First-principles data

At the PBE level, tetragonal zirconium germanate (P$\bar{4}$2$_1$m) shows an electron effective mass of 0.55 mₑ.
At the MACE-MPA-0 (machine-learned potential) level, orthorhombic Ag$_2$InAlSe$_4$ (Ama2) shows a ΔE$_f$ of -0.50 eV atom⁻¹.
According to rev-vdW-DF2, h-boron nitride (under uniaxial strain of -0.8% in the [11$\bar{2}$0] direction) (remark: doubtful: the cell may not be fully relaxed) has an electron effective mass of 0.52 mₑ.
At the PBE level, trigonal Al$_3$Sb$_2$As (P3m1) shows a volume per atom of 27.9 Å³/atom.